Relaxed structures from a DFT study of interstitial O near the interface of amorphous ZrO2 on amorphous Al2O3

They can include metastable forms and reference structures, such as a clean host or a free molecule. Learned potentials proposed many of the starting structures, and made any amorphous part.

A periodic cell (Al52O159Zr40), relaxed in HSE06:
251
Lattice="11 0 0 0 11 0 0 0 23.5601" pbc="T T T"
O 0.746 4.515 0.134
Zr 0.014 6.536 0.231
Zr 1.222 9.489 0.29
Zr 4.651 2.149 0.412
O 2.389 0.157 0.495
O 9.638 3.067 0.537
O 3.887 5.364 0.525
O 6.848 7.149 0.564
Zr 8.152 1.77 0.786
Zr 7.961 9.063 1.03
O 9.717 7.989 1.091
Zr 4.544 9.932 1.082
O 8.686 10.903 1.222
O 1.285 7.682 1.439
O 7.445 5.061 1.501
O 4.309 7.692 1.509
O 0.921 1.921 1.63
O 6.301 9.912 1.936
O 4.355 0.974 1.986
O 5.02 3.573 2.014
Zr 5.359 5.665 1.982
O 10.215 5.645 2.069
Zr 0.055 3.762 2.191
O 0.569 9.993 2.199
O 6.992 1.558 2.518
O 3.171 9.765 2.61
Zr 2.077 0.578 2.741
Zr 10.621 8.274 2.928
O 1.666 4.299 3.11
O 8.476 9.043 3.122
Zr 8.391 5.358 3.296
Zr 2.981 7.848 3.299
O 3.936 6.048 3.434
O 6.704 6.675 3.365
Zr 5.238 2.277 3.579
O 9.561 3.609 3.617
Zr 7.402 10.788 3.616
O 1.163 7.172 3.928
O 3.325 1.54 4.104
O 9.12 0.77 4.162
O 7.023 3.946 4.169
O 9.417 6.976 4.282
O 1.023 0.703 4.464
O 6.03 9.531 4.505
Zr 2.795 4.787 4.662
O 4.527 3.776 4.756
Zr 7.485 7.931 4.855
O 10.873 9.054 4.876
O 6.58 1.381 5.024
Zr 8.392 2.534 5.006
O 3.467 8.349 5.142
Zr 10.384 10.875 5.529
O 8.415 9.732 5.639
O 1.803 3.309 5.681
O 7.539 6.024 5.746
Zr 0.142 7.158 5.77
Zr 2.375 1.341 5.986
Zr 5.937 4.688 6.028
O 1.727 5.86 6.066
Zr 4.812 9.408 6.199
O 4.209 0.383 6.308
O 10.029 1.944 6.294
O 10.27 5.422 6.453
O 4.224 5.81 6.478
O 6.507 8.285 6.638
O 7.801 3.552 6.66
O 1.308 10.843 6.785
O 4.989 3.186 7.242
Zr 0.737 4.116 7.24
O 1.072 8.027 7.359
Zr 5.743 1.321 7.628
Zr 8.5 5.374 7.57
Zr 2.924 6.841 7.646
Zr 7.87 9.553 7.633
O 9.931 10.429 7.559
O 7.77 0.787 7.704
O 1.586 2.318 7.943
O 8.961 7.562 7.865
O 6.456 5.241 8.023
O 3.749 8.68 7.966
O 5.838 10.255 7.992
Zr 9.539 1.594 8.275
O 10.032 3.739 8.409
Zr 0.723 9.824 8.436
O 1.62 5.413 8.5
O 3.961 0.931 8.882
Zr 5.133 4.158 9.081
O 6.135 2.344 9.362
O 10.979 0.701 9.523
O 4.125 6.018 9.456
O 8.631 5.601 9.585
O 8.422 9.488 9.627
Zr 4.293 9.998 9.575
Zr 2.254 1.748 9.793
O 3.238 3.607 9.777
O 2.169 10.381 9.811
Zr 9.397 7.516 9.959
O 0.066 8.677 10.018
O 8.972 2.203 10.122
O 5.776 8.506 10.193
O 2.301 7.379 10.279
Zr 2.183 5.328 10.473
Zr 9.632 4.096 10.62
O 0.836 3.775 10.651
O 5.734 10.954 10.757
O 5.601 4.021 11.134
O 10.603 6.103 11.112
Zr 4.482 7.263 11.096
Zr 7.244 9.687 11.238
Zr 5.62 1.88 11.312
Zr 10.136 0.889 11.475
O 3.688 1.595 11.484
O 3.645 9.086 11.467
O 8.386 7.89 11.618
Zr 1.533 8.945 11.552
O 1.267 1.463 11.738
O 8.128 0.452 11.957
O 8.257 4.474 12.136
O 3.245 5.915 12.215
O 6.158 6.584 12.21
O 10.179 2.767 12.256
Al 6.548 4.864 12.286
O 10.908 10.119 12.264
Al 0.877 3.204 12.364
Al 2.704 1.239 12.937
Al 10.772 6.298 12.871
O 1.133 7.473 13.018
O 6.367 2.077 13.143
Al 7.532 7.373 13.143
O 0.665 4.802 13.236
O 6.963 9.126 13.198
O 2.067 10.473 13.362
O 2.189 2.913 13.546
Al 8.037 1.362 13.585
O 9.105 6.347 13.695
O 9.793 0.773 13.829
Al 2.741 6.6 13.818
O 4.161 0.663 13.925
O 6.664 4.732 14.041
Al 0.28 10.685 14.03
Al 8.432 4.589 14.13
O 3.511 8.204 14.167
Al 3.496 10.01 14.422
O 8.642 2.857 14.464
Al 5.542 1.42 14.726
O 4.38 5.939 14.687
O 7.064 0.424 14.798
Al 1.504 4.073 14.847
O 6.769 7.37 14.938
Al 6.861 9.663 14.876
O 0.828 1.195 15.062
Al 10.204 2.131 15.081
Al 4.888 7.594 15.215
Al 5.445 4.722 15.287
O 1.942 5.817 15.266
O 5.157 9.509 15.421
O 10.785 9.655 15.378
O 5.202 2.992 15.517
O 10.813 3.841 15.513
O 8.232 9.164 15.87
O 8.423 5.245 15.986
O 2.917 10.664 15.969
Al 8.216 7.306 16.102
Al 2.163 1.286 16.212
O 2.348 3.153 16.169
O 9.997 7.092 16.377
O 9.592 1.222 16.483
Al 9.309 10.425 16.539
Al 10.224 5.198 16.623
Al 0.059 8.477 16.662
O 5.183 0.864 16.774
O 4.386 7.456 16.902
Al 2.191 6.236 17.001
O 5.87 4.939 17.069
Al 4.359 10.303 17.07
Al 5.461 2.511 17.231
O 1.63 7.934 17.334
O 7.21 2.855 17.544
Al 7.64 4.68 17.529
O 0.666 5.542 17.59
Al 8.474 1.656 17.742
O 7.408 7.187 17.716
O 10.362 9.713 17.803
O 2.454 1.507 17.921
Al 2.512 3.354 17.948
O 8.021 10.969 17.856
O 3.164 5.186 18.048
Al 5.684 7.715 18.028
O 9.534 4.382 18.11
O 5.628 9.482 18.161
O 3.062 10.079 18.423
O 4.37 3.148 18.512
Al 4.868 5.015 18.588
Al 2.153 8.678 18.859
Al 7.008 10.163 19.017
O 1.135 3.569 19.111
O 9.13 2.062 19.297
Al 0.118 5.085 19.266
O 7.606 5.126 19.289
O 5.346 6.613 19.347
Al 2.626 0.518 19.447
Al 10.679 10.38 19.41
Al 8.05 6.937 19.506
O 0.815 0.652 19.738
O 9.785 6.797 19.714
Al 8.799 3.824 19.765
O 7.685 8.753 19.807
O 0.68 8.987 19.836
O 6.68 0.483 20.228
O 3.013 7.921 20.183
O 1.115 6.216 20.287
O 2.694 2.043 20.427
Al 0.932 2.344 20.37
O 5.276 4.412 20.366
O 9.422 10.782 20.543
Al 3.916 3.236 20.59
Al 8.259 1.282 20.681
O 10.251 4.17 20.741
Al 0.029 7.568 20.659
O 3.621 10.698 20.817
O 7.787 3.025 21.005
Al 5.747 6.02 21.085
Al 2.691 6.32 21.069
O 7.318 6.871 21.274
Al 3.928 8.943 21.321
Al 5.239 0.278 21.389
O 2.96 4.543 21.393
O 5.622 9.428 21.359
O 4.999 2.206 21.595
Al 7.17 8.611 21.554
Al 6.344 3.39 21.82
O 4.378 6.908 21.866
O 0.463 2.413 22.106
Al 9.534 10.646 22.311
O 8.497 1.052 22.443
O 0.12 8.079 22.376
O 6.342 4.995 22.515
Al 10.357 3.838 22.573
O 8.458 9.291 22.565
O 2.056 6.409 22.805
O 9.403 5.473 22.915
O 0.122 10.928 22.988
O 3.224 8.875 23.052
O 5.156 0.251 23.196
Al 2.524 4.553 23.162
Al 7.711 5.665 23.371
O 6.322 8.258 23.366
Al 1.313 1.53 23.456
O 6.567 2.648 23.479
O 2.807 2.779 23.454
Al 3.597 7.08 23.517

A periodic cell (Al52O159Zr40, charge -1, net moment 1 μB), relaxed in HSE06:
251
Lattice="11 0 0 0 11 0 0 0 23.5601" pbc="T T T"
O 0.749 4.512 0.151
Zr 0.015 6.535 0.244
Zr 1.247 9.493 0.268
Zr 4.636 2.141 0.394
O 2.407 0.17 0.486
O 3.915 5.356 0.51
O 9.654 3.029 0.553
O 6.947 7.025 0.72
Zr 8.154 1.74 0.797
O 8.782 10.837 0.947
Zr 7.88 8.958 0.986
Zr 4.661 9.89 1.019
O 9.72 7.965 1.102
O 1.288 7.687 1.444
O 4.33 7.679 1.494
O 0.944 1.904 1.64
O 7.47 4.865 1.572
Zr 5.421 5.692 1.942
O 4.41 0.969 1.97
O 5.033 3.562 2.013
O 6.369 9.984 1.994
O 10.202 5.602 2.085
Zr 0.069 3.733 2.194
O 0.606 9.997 2.209
O 7.083 1.521 2.58
O 3.226 9.744 2.563
Zr 2.138 0.55 2.712
Zr 10.617 8.309 2.911
O 1.682 4.289 3.108
O 8.49 9.046 3.106
Zr 8.422 5.306 3.31
Zr 2.99 7.848 3.266
O 3.954 6.051 3.406
O 6.726 6.614 3.406
Zr 5.281 2.275 3.548
O 9.595 3.575 3.654
Zr 7.403 10.732 3.703
O 1.163 7.181 3.911
O 3.373 1.516 4.093
O 9.15 0.741 4.178
O 7.04 3.891 4.207
O 9.431 6.972 4.293
O 1.073 0.679 4.461
O 6.023 9.447 4.516
Zr 2.833 4.785 4.633
O 4.55 3.76 4.747
Zr 7.505 7.878 4.87
O 10.873 9.051 4.891
Zr 8.407 2.494 5.017
O 6.586 1.34 5.087
O 3.458 8.333 5.14
Zr 10.429 10.873 5.527
O 8.397 9.726 5.631
O 1.848 3.296 5.678
Zr 0.156 7.142 5.737
O 7.57 5.982 5.767
Zr 2.413 1.327 5.961
Zr 5.956 4.652 6.027
O 1.743 5.842 6.042
Zr 4.816 9.366 6.201
O 4.228 0.343 6.303
O 10.065 1.94 6.301
O 10.285 5.411 6.451
O 4.247 5.795 6.468
O 7.819 3.511 6.686
O 6.524 8.248 6.656
O 1.337 10.844 6.799
O 4.99 3.161 7.234
Zr 0.754 4.101 7.215
O 1.085 8.009 7.347
O 9.952 10.406 7.548
Zr 5.773 1.299 7.589
Zr 8.521 5.335 7.577
Zr 2.933 6.82 7.619
Zr 7.884 9.529 7.632
O 7.797 0.767 7.708
O 8.966 7.557 7.875
O 1.581 2.317 7.951
O 6.468 5.21 8.026
O 3.76 8.655 7.971
O 5.855 10.241 7.992
Zr 9.558 1.586 8.274
O 10.044 3.739 8.41
Zr 0.735 9.798 8.42
O 1.637 5.398 8.482
O 3.964 0.916 8.867
Zr 5.138 4.133 9.072
O 6.139 2.32 9.349
O 10.981 0.684 9.525
O 4.132 6.003 9.452
O 8.632 5.592 9.59
O 8.432 9.488 9.632
Zr 4.3 9.991 9.566
Zr 2.264 1.727 9.777
O 3.242 3.592 9.774
O 2.175 10.367 9.806
Zr 9.398 7.511 9.96
O 0.071 8.669 10.021
O 8.982 2.201 10.119
O 5.783 8.497 10.192
O 2.303 7.369 10.282
Zr 2.196 5.319 10.459
Zr 9.638 4.095 10.621
O 0.834 3.789 10.657
O 5.732 10.941 10.76
O 5.615 4.011 11.124
O 10.595 6.105 11.115
Zr 4.483 7.256 11.087
Zr 7.248 9.683 11.235
Zr 5.63 1.869 11.304
Zr 10.139 0.886 11.475
O 3.696 1.588 11.478
Zr 1.535 8.943 11.549
O 3.647 9.079 11.461
O 8.382 7.885 11.618
O 1.272 1.466 11.728
O 8.122 0.459 11.951
O 8.262 4.472 12.138
O 3.244 5.908 12.212
O 6.157 6.579 12.207
O 10.184 2.764 12.256
Al 6.552 4.858 12.281
O 10.905 10.117 12.271
Al 0.88 3.205 12.362
Al 2.705 1.243 12.929
Al 10.769 6.298 12.872
O 1.13 7.472 13.014
O 6.363 2.082 13.139
Al 7.528 7.372 13.145
O 0.658 4.802 13.242
O 6.97 9.128 13.199
O 2.061 10.48 13.363
O 2.188 2.914 13.545
Al 8.031 1.367 13.582
O 9.104 6.35 13.695
O 9.784 0.776 13.828
Al 2.738 6.602 13.814
O 4.156 0.67 13.923
O 6.663 4.741 14.038
Al 0.269 10.688 14.041
Al 8.43 4.597 14.138
O 3.5 8.21 14.159
Al 3.49 10.017 14.421
O 8.636 2.863 14.46
Al 5.533 1.427 14.731
O 4.378 5.949 14.676
O 7.056 0.43 14.793
Al 1.494 4.083 14.849
O 6.761 7.38 14.938
Al 6.853 9.671 14.876
O 0.815 1.206 15.063
Al 10.192 2.138 15.086
Al 4.876 7.605 15.21
Al 5.444 4.736 15.285
O 1.937 5.828 15.266
O 5.144 9.519 15.403
O 10.774 9.672 15.402
O 5.2 3.007 15.508
O 10.8 3.854 15.518
O 8.217 9.18 15.881
O 8.412 5.259 15.987
O 2.905 10.674 15.966
Al 8.198 7.325 16.115
Al 2.151 1.298 16.208
O 2.338 3.163 16.165
O 9.976 7.114 16.389
O 9.572 1.236 16.486
Al 10.21 5.215 16.63
Al 9.282 10.442 16.575
Al 0.032 8.501 16.695
O 5.168 0.883 16.753
O 4.361 7.467 16.891
Al 2.181 6.26 17.004
O 5.857 4.955 17.065
Al 4.342 10.321 17.071
Al 5.457 2.529 17.225
O 1.611 7.957 17.345
O 7.202 2.878 17.545
Al 7.626 4.713 17.543
O 0.651 5.573 17.589
O 7.384 7.194 17.718
Al 8.461 1.676 17.753
O 10.335 9.736 17.841
O 2.437 1.519 17.913
Al 2.499 3.365 17.949
O 7.993 10.994 17.863
O 3.147 5.194 18.041
Al 5.657 7.725 18.027
O 9.52 4.408 18.114
O 5.617 9.495 18.124
O 3.049 10.099 18.431
O 4.362 3.162 18.496
Al 4.849 5.025 18.588
Al 2.123 8.707 18.871
Al 6.97 10.182 19.029
O 1.106 3.589 19.09
O 9.142 2.077 19.295
Al 0.103 5.111 19.27
O 7.596 5.155 19.3
O 5.307 6.619 19.332
Al 2.585 0.546 19.448
Al 8.033 6.983 19.53
Al 10.629 10.399 19.48
O 0.783 0.68 19.731
O 9.772 6.804 19.728
Al 8.789 3.845 19.771
O 7.704 8.798 19.792
O 0.656 9.006 19.857
O 6.663 0.544 20.194
O 2.986 7.939 20.183
O 1.102 6.233 20.296
O 2.667 2.089 20.398
Al 0.893 2.375 20.364
O 5.258 4.429 20.367
Al 3.899 3.263 20.604
O 9.415 10.811 20.649
Al 8.268 1.287 20.679
O 10.252 4.17 20.746
Al 0.01 7.583 20.679
O 3.544 10.751 20.838
O 7.769 3.039 20.978
Al 5.748 6.026 21.088
Al 2.682 6.337 21.077
O 5.57 9.476 21.114
O 7.25 6.941 21.239
Al 5.207 0.313 21.334
Al 3.891 8.987 21.296
O 2.938 4.558 21.395
O 4.983 2.231 21.593
Al 7.088 8.669 21.558
Al 6.354 3.39 21.839
O 4.374 6.907 21.852
O 0.456 2.421 22.11
O 8.433 1.117 22.431
O 0.14 8.067 22.395
O 6.387 5 22.516
O 8.455 9.208 22.537
Al 9.437 10.672 22.509
Al 10.354 3.833 22.59
O 2.064 6.407 22.823
O 9.399 5.447 22.946
O 3.21 8.871 23.022
O 0.135 10.933 22.992
O 5.152 0.253 23.138
Al 2.527 4.561 23.171
O 6.128 8.717 23.322
O 2.797 2.785 23.448
Al 1.297 1.514 23.451
O 6.558 2.638 23.495
Al 7.723 5.615 23.487
Al 3.626 7.079 23.5

A periodic cell (Al52O159Zr40, charge -2), relaxed in HSE06:
251
Lattice="11 0 0 0 11 0 0 0 23.5601" pbc="T T T"
Al 3.324 7.077 0.076
O 0.742 4.463 0.176
Zr 0.009 6.553 0.172
Zr 1.224 9.443 0.348
Zr 4.591 2.059 0.364
O 9.63 3.04 0.545
O 3.744 5.322 0.538
O 2.378 0.162 0.566
Zr 8.145 1.751 0.807
Zr 8.018 8.99 0.948
O 8.905 10.914 0.948
O 8.129 6.997 0.976
O 10.342 8.411 1.026
Zr 4.866 9.744 0.965
O 1.8 7.513 1.258
O 7.266 4.782 1.492
O 4.464 7.574 1.454
O 0.946 1.899 1.687
O 4.459 0.964 1.992
O 4.896 3.529 2.004
Zr 5.239 5.56 1.953
O 10.271 5.738 2.032
O 6.518 10.043 1.992
Zr 0.111 3.749 2.161
O 0.922 9.831 2.417
O 7.129 1.574 2.636
O 3.475 9.713 2.567
Zr 2.255 0.491 2.707
Zr 8.379 5.422 3.024
Zr 10.563 8.324 3.028
O 8.583 9.061 3.1
O 1.649 4.29 3.182
Zr 2.971 7.874 3.176
O 3.898 6.049 3.424
O 6.691 6.627 3.371
Zr 5.28 2.269 3.542
O 9.537 3.677 3.521
Zr 7.435 10.749 3.738
O 1.12 7.202 3.899
O 3.42 1.488 4.122
O 9.177 0.799 4.172
O 7.014 3.972 4.166
O 9.391 6.978 4.316
O 1.111 0.694 4.478
O 6.024 9.456 4.493
O 4.54 3.769 4.735
Zr 2.824 4.805 4.684
Zr 8.398 2.593 4.923
Zr 7.464 7.86 4.854
O 10.85 9.078 4.975
O 6.592 1.378 5.105
O 3.432 8.338 5.122
Zr 10.45 10.946 5.521
O 8.363 9.77 5.606
O 1.87 3.3 5.729
Zr 0.137 7.145 5.759
O 7.471 6.056 5.853
Zr 2.429 1.334 5.963
Zr 5.953 4.648 6.011
O 1.71 5.852 6.067
Zr 4.783 9.356 6.165
O 4.234 0.335 6.306
O 10.059 2.006 6.292
O 10.253 5.424 6.465
O 4.213 5.784 6.477
O 7.801 3.552 6.629
O 6.503 8.29 6.65
O 1.346 10.874 6.83
O 4.96 3.151 7.224
Zr 0.715 4.104 7.225
O 1.071 8.014 7.368
O 9.944 10.445 7.532
Zr 5.774 1.3 7.559
Zr 8.479 5.373 7.576
Zr 2.914 6.824 7.634
Zr 7.869 9.558 7.61
O 7.793 0.787 7.714
O 8.96 7.582 7.869
O 1.507 2.335 7.993
O 3.753 8.655 7.97
O 5.847 10.259 8.006
O 6.447 5.178 8.057
Zr 9.555 1.606 8.264
O 10.001 3.758 8.423
Zr 0.71 9.809 8.416
O 1.604 5.4 8.495
O 3.926 0.922 8.854
Zr 5.103 4.114 9.064
O 6.112 2.309 9.344
O 4.106 5.998 9.447
O 10.956 0.679 9.536
Zr 4.286 10.002 9.549
O 8.612 5.619 9.594
O 8.415 9.499 9.625
Zr 2.236 1.724 9.776
O 3.205 3.595 9.789
O 2.155 10.365 9.809
Zr 9.383 7.528 9.956
O 0.057 8.678 10.025
O 8.967 2.205 10.117
O 5.772 8.498 10.188
O 2.289 7.372 10.278
Zr 2.166 5.322 10.463
Zr 9.614 4.104 10.613
O 0.799 3.796 10.66
O 5.706 10.94 10.767
O 5.593 4.008 11.122
O 10.584 6.116 11.111
Zr 4.467 7.257 11.072
Zr 7.229 9.686 11.226
Zr 5.617 1.869 11.304
Zr 10.117 0.891 11.472
O 3.683 1.591 11.479
Zr 1.524 8.951 11.54
O 3.635 9.079 11.456
O 8.368 7.896 11.618
O 1.253 1.471 11.731
O 8.1 0.465 11.951
O 8.238 4.474 12.134
O 3.237 5.917 12.212
O 6.142 6.583 12.204
O 10.159 2.768 12.258
Al 6.528 4.86 12.279
O 10.892 10.123 12.273
Al 0.855 3.208 12.361
Al 2.692 1.249 12.926
Al 10.76 6.305 12.865
O 1.122 7.479 13.011
O 6.347 2.091 13.144
Al 7.513 7.376 13.142
O 0.648 4.809 13.233
O 6.953 9.133 13.195
O 2.052 10.486 13.358
O 2.169 2.918 13.54
Al 8.015 1.373 13.582
O 9.094 6.349 13.685
O 9.769 0.779 13.832
Al 2.734 6.611 13.809
O 4.144 0.68 13.924
O 6.648 4.747 14.037
Al 0.257 10.691 14.04
Al 8.414 4.6 14.128
O 3.492 8.218 14.165
Al 3.481 10.024 14.416
O 8.619 2.866 14.461
Al 5.519 1.436 14.739
O 4.376 5.962 14.685
O 7.043 0.436 14.791
Al 1.485 4.086 14.844
O 6.753 7.386 14.939
Al 6.844 9.677 14.871
O 0.803 1.205 15.068
Al 10.178 2.138 15.086
Al 4.869 7.616 15.221
Al 5.439 4.749 15.297
O 1.94 5.826 15.252
O 5.138 9.525 15.405
O 10.769 9.669 15.396
O 5.179 3.021 15.514
O 10.787 3.852 15.497
O 8.209 9.187 15.874
O 8.399 5.264 15.98
O 2.899 10.677 15.958
Al 8.181 7.337 16.13
Al 2.151 1.299 16.204
O 2.333 3.162 16.157
O 9.962 7.117 16.39
O 9.558 1.239 16.489
Al 10.197 5.217 16.609
Al 9.268 10.444 16.578
O 5.164 0.893 16.74
Al 0.025 8.501 16.694
O 4.356 7.478 16.903
Al 2.189 6.252 16.995
O 5.858 4.964 17.076
Al 4.338 10.329 17.071
Al 5.45 2.537 17.228
O 1.605 7.946 17.329
O 7.192 2.879 17.515
Al 7.631 4.705 17.539
O 0.659 5.542 17.537
O 7.365 7.217 17.729
Al 8.436 1.672 17.751
O 10.322 9.737 17.833
O 2.496 1.519 17.9
Al 2.521 3.363 17.939
O 7.981 10.988 17.863
O 3.173 5.184 18.023
O 9.521 4.402 18.096
Al 5.642 7.741 18.054
O 5.615 9.511 18.131
O 3.042 10.094 18.408
O 4.395 3.173 18.541
Al 4.876 5.039 18.622
Al 2.131 8.696 18.857
O 1.121 3.558 19.046
Al 6.975 10.172 19.051
Al 0.115 5.067 19.214
O 9.07 2.104 19.296
O 7.591 5.154 19.285
Al 2.591 0.533 19.444
O 5.3 6.632 19.365
Al 10.631 10.403 19.474
Al 8.01 6.994 19.557
O 0.786 0.69 19.689
O 9.751 6.777 19.701
Al 8.784 3.862 19.787
O 7.711 8.804 19.826
O 0.655 9.002 19.816
O 6.654 0.54 20.198
O 1.131 6.225 20.156
O 2.995 7.926 20.159
O 2.676 2.074 20.388
Al 0.902 2.378 20.358
O 5.288 4.452 20.438
Al 3.931 3.234 20.576
Al 0.024 7.547 20.599
O 9.434 10.873 20.639
Al 8.238 1.315 20.696
O 10.304 4.116 20.698
O 3.539 10.721 20.821
O 7.783 3.094 21.046
Al 2.676 6.31 21.03
O 5.559 9.439 21.126
Al 5.698 6.079 21.177
Al 5.195 0.277 21.323
O 2.934 4.516 21.334
O 7.234 6.955 21.269
Al 3.88 8.935 21.33
O 5.004 2.219 21.577
Al 7.089 8.688 21.653
Al 6.337 3.449 21.886
O 4.286 6.903 21.92
O 0.453 2.389 22.108
O 0.141 7.999 22.294
O 8.396 1.112 22.437
O 8.552 9.234 22.505
Al 9.484 10.72 22.499
Al 10.368 3.793 22.571
O 6.386 5.084 22.609
O 1.939 6.293 22.686
O 9.473 5.377 22.859
O 3.165 8.871 23.025
O 0.181 10.929 22.992
O 5.124 0.214 23.119
Al 2.473 4.497 23.103
O 2.768 2.728 23.402
O 6.296 8.714 23.41
Al 1.274 1.473 23.48
O 6.5 2.628 23.516
Al 7.829 5.625 23.51
